Crystal, Symmetry, Method, Remark, Result
YGa2Ge, P4/mmm, r2SCAN, -, field gradient Vzz (Ge) 14.6 ×10²¹ V/m²; field gradient's asymmetry (Ge) 0.00; quadrupole coupling size (Ge) 69.0 MHz; highest NQR line (Ge) 11.5 MHz
hexagonal BaMgAg, P-62m, r2SCAN, -, absorption of a small sphere in water (400 to 700 nm) 35 μm²/μm³; absorption of a small sphere in water (700 to 1350 nm) 6.5 μm²/μm³
orthorhombic Sc2Zn3Ga, Pmm2, r2SCAN, "metallic, and in good metals electrons carry most of the heat", bulk over shear modulus 1.37; longitudinal sound speed 5.52 km/s; transverse sound speed 3.35 km/s; mean sound speed 3.70 km/s; Debye temperature 427 K; minimum lattice thermal conductivity 1.0 W/(m K)
trigonal MgMnTeO6, P-31c, r2SCAN+U, -, quadrupole coupling size (O) 6.70 MHz; highest NQR line (O) 1.88 MHz
K2Cd2Si2O7, P-31m, r2SCAN, -, hole mass (in the ab plane) 1.7 m_e; hole mass (along c) 17 m_e
LaRhGa2, Cmmm, r2SCAN, -, resistivity times mean free path along worst axis 27.2 ×10⁻¹⁶ Ω m²
orthorhombic MgRhP, Pnma, r2SCAN, -, reflectance (450 nm) 39 %; reflectance (550 nm) 38 %; reflectance (633 nm) 47 %; reflectance (650 nm) 50 %
Gd10C4Cl17, P-1, r2SCAN+rVV10, -, nearest neighbours (C–C) 1.43 Å; nearest neighbours (Gd–C) 2.20 Å; nearest neighbours (Gd–Cl) 2.64 Å